Computed values

1. SrTaO3 (space group I4/mcm): HSE12s atomic volume 13 Å³ per atom